First-principles data

- H-transfer step from adsorbed CH$_3$NHCH$_2$ to the Mo(110) surface, CH$_3$NHCH$_2$* → CH$_3$NHCH* + H*: harmonic transition-state theory on optB88-vdW//rev-vdW-DF2 (remark: the same calculation in rev-vdW-DF2 missed its lab check on barriers) log10 of the forward rate constant in s⁻¹ (200 °C) 8.0, log10 of the forward rate constant in s⁻¹ (300 °C) 8.9, log10 of the forward rate constant in s⁻¹ (400 °C) 9.5, log10 of the backward rate constant in s⁻¹ (300 °C, per site at unit coverages) 5.1
- cyclo[C(CHCH$_2$)CHCHCHCHCH]* + O* → cyclo[C(CHCH)CHCHCHCHCH]* + OH* on Ru(10-15): harmonic transition-state theory on optB88-vdW//rev-vdW-DF2 (remark: the same calculation in rev-vdW-DF2 missed its lab check on barriers) log10 of the forward rate constant in s⁻¹ (200 °C, per site at unit coverages) -4.0, log10 of the forward rate constant in s⁻¹ (300 °C, per site at unit coverages) -1.2, log10 of the forward rate constant in s⁻¹ (400 °C, per site at unit coverages) 0.9, log10 of the backward rate constant in s⁻¹ (300 °C, per site at unit coverages) 1.8